Ca2C2Te (R-3m) was studied in DFT (r2SCAN), where its density equals 3.35 g/cm³, its energy relative to competing phases equals 166 meV atom⁻¹ and its atomization energy per atom equals 5.08 eV atom⁻¹.
AgIr2O5 (#51) was studied in DFT (r2SCAN), where its density equals 10.11 g/cm³, its atomization energy per atom equals 4.65 eV atom⁻¹ and its DOS at EF equals 0.464 per eV per atom.
Within DFT (r2SCAN), CuHfVO5 (P1) is found to have a density of 7.30 g/cm³, an energy relative to competing phases of 53 meV atom⁻¹ and an atomization energy per atom of 6.22 eV atom⁻¹.
CaMnO3 (#63) was studied in DFT (r2SCAN), where its density equals 4.64 g/cm³, its energy relative to competing phases equals 47 meV atom⁻¹ and its atomization energy per atom equals 5.35 eV atom⁻¹.
Within DFT (r2SCAN), LiFeAlH6 (#149) is found to have a density of 2.30 g/cm³ and an atomization energy per atom of 2.86 eV atom⁻¹.
VTlH (#139) was studied in DFT (r2SCAN), where its density equals 9.13 g/cm³, its energy relative to competing phases equals 311 meV atom⁻¹, its atomization energy per atom equals 2.91 eV atom⁻¹ and its DOS at EF equals 0.43 per eV per atom.
LiBeGe14Bi (#216) was studied in DFT (r2SCAN), where its density equals 5.45 g/cm³, its energy relative to competing phases equals 85 meV atom⁻¹, its atomization energy per atom equals 3.61 eV atom⁻¹ and its DOS at EF equals 0.04 per eV per atom.
BaCu3SbO5 (#10) was studied in DFT (r2SCAN), where its density equals 5.90 g/cm³, its energy relative to competing phases equals 69 meV atom⁻¹ and its atomization energy per atom equals 4.45 eV atom⁻¹.
Within DFT (r2SCAN), Sc2CrMoN5 (#14) is found to have a density of 5.35 g/cm³, an energy relative to competing phases of 95 meV atom⁻¹ and an atomization energy per atom of 5.80 eV atom⁻¹.
Within DFT (r2SCAN), CuNiF7 (#74) is found to have a density of 3.96 g/cm³, an energy relative to competing phases of 21 meV atom⁻¹ and an atomization energy per atom of 3.22 eV atom⁻¹.
Y2FeS5 (#14) was studied in r2SCAN+rVV10, where its density equals 4.19 g/cm³, its energy relative to competing phases equals 121 meV atom⁻¹ and its atomization energy per atom equals 5.23 eV atom⁻¹.
Within DFT (r2SCAN), VRu2B (#64) is found to have a density of 9.57 g/cm³, an energy relative to competing phases of 10 meV atom⁻¹, an atomization energy per atom of 6.31 eV atom⁻¹ and a DOS at EF of 0.30 per eV per atom.
Ni2IrO5 (#12) was studied in r2SCAN+U, where its density equals 7.25 g/cm³, its energy relative to competing phases equals 366 meV atom⁻¹ and its DOS at EF equals 0.06 per eV per atom.
Ag2ScSbO5 (#143) was studied in r2SCAN+rVV10, where its density equals 6.48 g/cm³, its energy relative to competing phases equals 53 meV atom⁻¹ and its atomization energy per atom equals 4.81 eV atom⁻¹.
Within DFT (r2SCAN), Ca2WAl (#129) is found to have a density of 4.77 g/cm³, an energy relative to competing phases of 346 meV atom⁻¹, an atomization energy per atom of 3.75 eV atom⁻¹ and a DOS at EF of 0.59 per eV per atom.
TiV4CrGa2 (#160) was studied in DFT (r2SCAN), where its density equals 6.37 g/cm³, its energy relative to competing phases equals 29 meV atom⁻¹ and its atomization energy per atom equals 4.34 eV atom⁻¹.
CaBr2F8 (#124) was studied in r2SCAN+rVV10, where its density equals 3.19 g/cm³, its energy relative to competing phases equals 7 meV atom⁻¹ and its atomization energy per atom equals 2.98 eV atom⁻¹.
In2RuO5 (#1) was studied in DFT (r2SCAN), where its density equals 7.01 g/cm³, its energy relative to competing phases equals 80 meV atom⁻¹ and its atomization energy per atom equals 4.69 eV atom⁻¹.
CaCu3Al2Os2O12 (#201) (treated as non-magnetic) was studied in r2SCAN+U, where its density equals 7.36 g/cm³ and its DOS at EF equals 0.626 per eV per atom.
Within DFT (r2SCAN), Tm3Rh8Sb4 (Fm-3m) is found to have a density of 11.39 g/cm³, an energy relative to competing phases of 25 meV atom⁻¹ and a DOS at EF of 0.54 per eV per atom.
CuZr2MoN4 (P63/mmc) was studied in DFT (r2SCAN), where its density equals 6.62 g/cm³, its energy relative to competing phases equals 291 meV atom⁻¹, its atomization energy per atom equals 5.93 eV atom⁻¹ and its DOS at EF equals 0.55 per eV per atom.
CsV3TeSe2 (#11) was studied in r2SCAN+D4, where its density equals 5.09 g/cm³, its energy relative to competing phases equals 35 meV atom⁻¹ and its DOS at EF equals 0.37 per eV per atom.
Rh5V3O16 (#65) was studied in r2SCAN+rVV10, where its density equals 6.36 g/cm³, its energy relative to competing phases equals 33 meV atom⁻¹, its atomization energy per atom equals 5.37 eV atom⁻¹ and its DOS at EF equals 0.36 per eV per atom.
LiScP (#189) was studied in DFT (r2SCAN), where its density equals 2.88 g/cm³, its energy relative to competing phases equals 51 meV atom⁻¹, its atomization energy per atom equals 4.09 eV atom⁻¹ and its DOS at EF equals 0.37 per eV per atom.
Within DFT (r2SCAN), Mg5B2 (#166) is found to have a density of 2.02 g/cm³, an energy relative to competing phases of 9 meV atom⁻¹, an atomization energy per atom of 3.06 eV atom⁻¹ and a DOS at EF of 0.30 per eV per atom.
K5Ba4Ru2Nb8O30 (#83) was studied in DFT (r2SCAN), where its density equals 5.58 g/cm³, its atomization energy per atom equals 6.03 eV atom⁻¹ and its DOS at EF equals 0.109 per eV per atom.
CuNbN2 (R-3m) was studied in SCAN, where its density equals 6.21 g/cm³.
MoFeBe (#74) was studied in DFT (r2SCAN), where its density equals 7.74 g/cm³, its energy relative to competing phases equals 79 meV atom⁻¹, its atomization energy per atom equals 4.79 eV atom⁻¹ and its DOS at EF equals 0.51 per eV per atom.
MgCoS2 (#33) was studied in r2SCAN+rVV10, where its density equals 3.01 g/cm³, its energy relative to competing phases equals 78 meV atom⁻¹ and its atomization energy per atom equals 4.26 eV atom⁻¹.
Within r2SCAN+rVV10, PbGeTe2 (#160) is found to have a density of 7.29 g/cm³, an energy relative to competing phases of 47 meV atom⁻¹ and an atomization energy per atom of 3.27 eV atom⁻¹.
B2 NiAl (#221) was studied in DFT (r2SCAN), where its density equals 6.08 g/cm³, its energy relative to competing phases equals -58 meV atom⁻¹, its atomization energy per atom equals 4.79 eV atom⁻¹ and its DOS at EF equals 0.39 per eV per atom. Measurements on it find a density of 5.9 g/cm³ (B2, approximate).
Within r2SCAN+U, Ca8Ti5Re3O24 (#2) is found to have a density of 5.47 g/cm³ and an energy relative to competing phases of 15 meV atom⁻¹.